First-principles data

The B_C-S_C associate in 4H-carborundum (in its lowest form at each charge) was studied in HSE06 hybrid DFT (remark: not checked against measurements), where its lowest principal value of the force dipole tensor at defect charge q = 0 (positive when it dilates the crystal) equals 20.0 eV, its median of the three elastic dipole tensor eigenvalues for the defect with charge 0 (positive when the crystal tends to expand) equals 21.8 eV and its maximum eigenvalue of the elastic dipole tensor P_ij for q = 0 (positive = expansive) equals 23.3 eV.
outward diffusion of N at the ferromagnetic Co(0001) surface (the most weakly bound atom of an adsorbed layer of 4.2 N atoms/nm² (2 per cell), with the others left on the surface, from its most stable site up to 2.15 Å deep to that on the surface) was studied in RPBE on rescaled rev-vdW-DF2 geometries (remark: not checked against measurements; a lower route may have been missed), where its energy barrier for the entire pathway, neglecting zero-point vibrational energy equals 0.43 eV.
A surface Hf atom (bonded to 6 O, and to Cl of the adsorbate; 1.1 Å below the adsorbate-free surface's top heavy atom) beside intact adsorbed ZrCl4 on pristine (001) facet of m-HfO2 (coverage 0.95 per nm²) was studied in r²SCAN ΔSCF on r²SCAN+rVV10 geometries (remark: its lab check passed, but had no case like this; the surface is metastable, as it has a lower form; partly dissociated, with a bond stretched by over 18%; its calibration, in a metal, may not carry over; a bond of the surface opens; less sure for a transition metal in a compound), where its BE(Hf 4f7/2) relative to E_vac of the surface prior to adsorption (single-line experimental calibration) equals 22.28 eV.
Ti on Ga's site in zinc-blende GaAs (F-43m) (charge 0, spin 1/2, about D2d symmetry) was studied in PBEsol on HSE06 geometries (remark: a mean over unlike nuclei or directions; another electronic state than HSE06's), where its integrated spin density summed over all As sites equals 0.03 electrons, its integrated spin density summed over all Ga sites equals 0.09 electrons and its integrated spin density summed over all Ti sites equals 0.89 electrons.